1. ScNbO4 (C2/c): SevenNet-0 (machine-learned potential) G_H 51.85 GPa, isotropic Young's modulus in the Voigt–Reuss–Hill (VRH) scheme 138.2 GPa, highest Gamma-point phonon wavenumber of the calculated cell 771.0 cm-1, Poisson's ratio (Voigt–Reuss–Hill average) 0.332, longitudinal sound velocity v_l (polycrystalline) 6.503 km/s, polycrystalline shear wave velocity 3.260 km/s
2. orthorhombic WTaMo₄ (Cmmm): EAM (force field) G_H 117.1 GPa, isotropic Young's modulus in the Voigt–Reuss–Hill (VRH) scheme 306.6 GPa, Poisson's ratio (Voigt–Reuss–Hill average) 0.309, longitudinal sound velocity v_l (polycrystalline) 5.731 km/s, polycrystalline shear wave velocity 3.010 km/s, θ_D^el 397.5 K
3. orthorhombic LaWO₄ (Cmmm): PET-OMat-S (machine-learned potential) G_H 52.97 GPa, isotropic Young's modulus in the Voigt–Reuss–Hill (VRH) scheme 142.6 GPa, Poisson's ratio (Voigt–Reuss–Hill average) 0.346, longitudinal sound velocity v_l (polycrystalline) 5.620 km/s, polycrystalline shear wave velocity 2.726 km/s, θ_D^el 369.7 K
4. W2Rh2CuAl3 (P4mm): PET-MAD-S 1.6 (machine-learned potential) G_H 74.46 GPa, isotropic Young's modulus in the Voigt–Reuss–Hill (VRH) scheme 196.8 GPa, elastic stiffness coefficient c11 226.5 GPa, elastic stiffness coefficient c12 195.5 GPa, elastic stiffness coefficient c13 124.0 GPa, elastic stiffness coefficient c33 311.4 GPa
5. hexagonal Hf₄CuC₂S (P-6m2): MACE-MPA-0 (machine-learned potential) (remark: doubtful: the cell is unstable against strain in DFT) G_H 43.55 GPa, isotropic Young's modulus in the Voigt–Reuss–Hill (VRH) scheme 117.3 GPa, elastic stiffness coefficient c11 273.3 GPa, elastic stiffness coefficient c12 96.69 GPa, elastic stiffness coefficient c13 75.31 GPa, elastic stiffness coefficient c33 155.2 GPa
6. tetragonal Ru₂GeZn (P4/mmm): PET-OMat-S (machine-learned potential) G_H 77.29 GPa, isotropic Young's modulus in the Voigt–Reuss–Hill (VRH) scheme 203.0 GPa, elastic stiffness coefficient c11 287.4 GPa, elastic stiffness coefficient c12 143.2 GPa, elastic stiffness coefficient c13 131.9 GPa, elastic stiffness coefficient c33 248.8 GPa
7. CdSn4S5 (R-3m): MACE-MPA-0 (machine-learned potential) G_H 18.36 GPa, isotropic Young's modulus in the Voigt–Reuss–Hill (VRH) scheme 50.09 GPa, elastic stiffness coefficient c11 79.84 GPa, elastic stiffness coefficient c12 49.02 GPa, elastic stiffness coefficient c13 52.72 GPa, elastic stiffness coefficient c33 84.67 GPa
8. In2PbGeTe2 (Cm): r2SCAN+rVV10 G_H 15.37 GPa, isotropic Young's modulus in the Voigt–Reuss–Hill (VRH) scheme 38.90 GPa, Poisson's ratio (Voigt–Reuss–Hill average) 0.265
9. orthorhombic Ag₂MgGeS₂Se₂ (Fmm2): PET-OMAD-S (machine-learned potential) G_H 13.63 GPa, isotropic Young's modulus in the Voigt–Reuss–Hill (VRH) scheme 37.86 GPa, Poisson's ratio (Voigt–Reuss–Hill average) 0.389, longitudinal sound velocity v_l (polycrystalline) 3.974 km/s, polycrystalline shear wave velocity 1.697 km/s, θ_D^el 199.5 K
10. tetragonal Cu₂GaBS₄ (I-4): PET-OMAD-S+D3(BJ) (machine-learned potential) G_H 45.92 GPa, isotropic Young's modulus in the Voigt–Reuss–Hill (VRH) scheme 120.7 GPa, elastic stiffness coefficient c11 146.4 GPa, elastic stiffness coefficient c12 89.55 GPa, elastic stiffness coefficient c13 88.09 GPa, elastic stiffness coefficient c33 147.5 GPa
11. rhombohedral NaAsS₂ (R-3m): PET-OMat-S (machine-learned potential) G_H 30.27 GPa, isotropic Young's modulus in the Voigt–Reuss–Hill (VRH) scheme 75.49 GPa, elastic stiffness coefficient c11 104.3 GPa, elastic stiffness coefficient c12 27.42 GPa, elastic stiffness coefficient c13 26.74 GPa, elastic stiffness coefficient c33 80.31 GPa
12. Mg2ScWS3O3 (P1): PET-OMAD-S (machine-learned potential) G_H 37.55 GPa, isotropic Young's modulus in the Voigt–Reuss–Hill (VRH) scheme 99.42 GPa, highest Gamma-point phonon wavenumber of the calculated cell 867.0 cm-1, ΔH_mix relative to Mg₂ScWO₆ (R3) and Mg₂ScWS₆ (R3) 73.27 meV atom⁻¹, Poisson's ratio (Voigt–Reuss–Hill average) 0.324, longitudinal sound velocity v_l (polycrystalline) 5.656 km/s
13. rhombohedral Cu₂GeCl₆ (R-3): rVV10 G_H 10.25 GPa, isotropic Young's modulus in the Voigt–Reuss–Hill (VRH) scheme 26.56 GPa, elastic stiffness coefficient c11 52.06 GPa, elastic stiffness coefficient c12 19.85 GPa, elastic stiffness coefficient c13 6.94 GPa, elastic stiffness coefficient c33 32.80 GPa
14. trigonal BaMgAu₂Ga₂ (P-3m1): MACE-MPA-0 (machine-learned potential) G_H 23.75 GPa, isotropic Young's modulus in the Voigt–Reuss–Hill (VRH) scheme 62.10 GPa, elastic stiffness coefficient c11 103.5 GPa, elastic stiffness coefficient c12 51.65 GPa, elastic stiffness coefficient c13 29.75 GPa, elastic stiffness coefficient c33 70.69 GPa
15. monoclinic HfTiWSi₆ (P2): PET-OMAD-S (machine-learned potential) G_H 114.5 GPa, isotropic Young's modulus in the Voigt–Reuss–Hill (VRH) scheme 277.7 GPa, Poisson's ratio (Voigt–Reuss–Hill average) 0.213, longitudinal sound velocity v_l (polycrystalline) 6.468 km/s, polycrystalline shear wave velocity 3.907 km/s, θ_D^el 530.6 K
16. monoclinic Cs₃La₂ScS₆ (Cm): HSE06 hybrid DFT G_H 20.52 GPa, isotropic Young's modulus in the Voigt–Reuss–Hill (VRH) scheme 52.56 GPa, highest Gamma-point phonon wavenumber of the calculated cell 261.8 cm-1, ΔH_mix relative to CsScS₂ (R3m) and CsLaS₂ (R3m) 22.27 meV atom⁻¹, Poisson's ratio (Voigt–Reuss–Hill average) 0.281, longitudinal sound velocity v_l (polycrystalline) 4.027 km/s
17. SrWF6 (P312): DFT (PBEsol) G_H 9.81 GPa, isotropic Young's modulus in the Voigt–Reuss–Hill (VRH) scheme 26.31 GPa, elastic stiffness coefficient c11 29.77 GPa, elastic stiffness coefficient c12 20.65 GPa, elastic stiffness coefficient c13 28.31 GPa, elastic stiffness coefficient c33 60.18 GPa
18. cubic Co₃AgC (Pm-3m): HSEsol (remark: doubtful) G_H 98.11 GPa, isotropic Young's modulus in the Voigt–Reuss–Hill (VRH) scheme 250.2 GPa, elastic stiffness coefficient c11 353.3 GPa, elastic stiffness coefficient c12 101.1 GPa, elastic stiffness coefficient c44 82.88 GPa, Poisson's ratio (Voigt–Reuss–Hill average) 0.275
19. SrAl2Ge2O8 (P-3): SevenNet-l3i5 (machine-learned potential) G_H 34.58 GPa, isotropic Young's modulus in the Voigt–Reuss–Hill (VRH) scheme 90.79 GPa, elastic stiffness coefficient c11 147.5 GPa, elastic stiffness coefficient c12 70.65 GPa, elastic stiffness coefficient c13 45.66 GPa, elastic stiffness coefficient c33 118.7 GPa
20. Zn4SSeTe2 (I-42m): revPBE0 G_H 26.83 GPa, isotropic Young's modulus in the Voigt–Reuss–Hill (VRH) scheme 68.99 GPa, elastic stiffness coefficient c11 77.54 GPa, elastic stiffness coefficient c12 42.10 GPa, elastic stiffness coefficient c13 41.81 GPa, elastic stiffness coefficient c33 75.85 GPa
21. orthorhombic Zn₇S₃Te₄ (Imm2): PET-OMat-S (machine-learned potential) G_H 25.63 GPa, isotropic Young's modulus in the Voigt–Reuss–Hill (VRH) scheme 65.55 GPa, Poisson's ratio (Voigt–Reuss–Hill average) 0.279, longitudinal sound velocity v_l (polycrystalline) 4.089 km/s, polycrystalline shear wave velocity 2.264 km/s, θ_D^el 256.0 K
22. rhombohedral CsRb₂Na₃P₂ (R-3m): MACE-MPA-0 (machine-learned potential) G_H 5.88 GPa, isotropic Young's modulus in the Voigt–Reuss–Hill (VRH) scheme 15.05 GPa, elastic stiffness coefficient c11 16.92 GPa, elastic stiffness coefficient c12 6.01 GPa, elastic stiffness coefficient c13 7.27 GPa, elastic stiffness coefficient c33 32.87 GPa
23. orthorhombic Mg₃HfTi₂Zr₃Pd₃ (Cmm2): PET-OMat-S (machine-learned potential) G_H 31.70 GPa, isotropic Young's modulus in the Voigt–Reuss–Hill (VRH) scheme 83.60 GPa, highest Gamma-point phonon wavenumber of the calculated cell 242.3 cm-1, ΔH_mix relative to MgHfZrPd (P4mm) and MgTiZrPd (P4mm) 5.852 meV atom⁻¹, Poisson's ratio (Voigt–Reuss–Hill average) 0.319, longitudinal sound velocity v_l (polycrystalline) 4.214 km/s
24. trigonal Cd₃HgZn₂S₆ (P3m1): Stillinger-Weber (force field) G_H 36.23 GPa, isotropic Young's modulus in the Voigt–Reuss–Hill (VRH) scheme 93.75 GPa, elastic stiffness coefficient c11 129.6 GPa, elastic stiffness coefficient c12 50.25 GPa, elastic stiffness coefficient c13 47.73 GPa, elastic stiffness coefficient c33 131.9 GPa
25. Ca2AuSb (Fm-3m): DFT (PBEsol) G_H 30.38 GPa, isotropic Young's modulus in the Voigt–Reuss–Hill (VRH) scheme 76.05 GPa, elastic stiffness coefficient c11 102.8 GPa, elastic stiffness coefficient c12 25.15 GPa, elastic stiffness coefficient c44 25.77 GPa
26. Bi2AlGaO6 (Cm): revPBE0 (remark: doubtful: the cell is unstable against strain in DFT) G_H 41.00 GPa, isotropic Young's modulus in the Voigt–Reuss–Hill (VRH) scheme 105.9 GPa, Poisson's ratio (Voigt–Reuss–Hill average) 0.291, longitudinal sound velocity v_l (polycrystalline) 4.201 km/s, polycrystalline shear wave velocity 2.280 km/s, θ_D^el 323.3 K
27. monoclinic PbCd₅Se₆ (C2/m): SevenNet-l3i5 (machine-learned potential) G_H 24.52 GPa, isotropic Young's modulus in the Voigt–Reuss–Hill (VRH) scheme 64.39 GPa, Poisson's ratio (Voigt–Reuss–Hill average) 0.313, longitudinal sound velocity v_l (polycrystalline) 3.597 km/s, polycrystalline shear wave velocity 1.878 km/s, θ_D^el 214.7 K
28. orthorhombic HfNbWAl₉ (Fmm2): PET-OMAD-S (machine-learned potential) G_H 74.74 GPa, isotropic Young's modulus in the Voigt–Reuss–Hill (VRH) scheme 185.8 GPa, Poisson's ratio (Voigt–Reuss–Hill average) 0.243, longitudinal sound velocity v_l (polycrystalline) 5.982 km/s, polycrystalline shear wave velocity 3.485 km/s, θ_D^el 459.7 K
29. tetragonal CdZn₂S₃ (I-4m2): Stillinger-Weber (force field) G_H 29.75 GPa, isotropic Young's modulus in the Voigt–Reuss–Hill (VRH) scheme 78.89 GPa, elastic stiffness coefficient c11 134.2 GPa, elastic stiffness coefficient c12 44.37 GPa, elastic stiffness coefficient c13 54.87 GPa, elastic stiffness coefficient c33 104.8 GPa
30. tetragonal MgAl₂Se₄ (I-4): Hartree-Fock G_H 24.37 GPa, isotropic Young's modulus in the Voigt–Reuss–Hill (VRH) scheme 60.64 GPa, elastic stiffness coefficient c11 59.50 GPa, elastic stiffness coefficient c12 24.19 GPa, elastic stiffness coefficient c13 32.04 GPa
31. LiHgSBr (P3m1): DFT-LDA G_H 7.87 GPa, isotropic Young's modulus in the Voigt–Reuss–Hill (VRH) scheme 22.19 GPa, elastic stiffness coefficient c11 67.68 GPa, elastic stiffness coefficient c12 47.15 GPa, elastic stiffness coefficient c13 28.47 GPa
32. LaY3O (P4/mmm): MACE-MPA-0 (machine-learned potential) G_H 38.08 GPa, isotropic Young's modulus in the Voigt–Reuss–Hill (VRH) scheme 94.19 GPa, highest Gamma-point phonon wavenumber of the calculated cell 295.0 cm-1, Poisson's ratio (Voigt–Reuss–Hill average) 0.237, longitudinal sound velocity v_l (polycrystalline) 4.525 km/s, polycrystalline shear wave velocity 2.658 km/s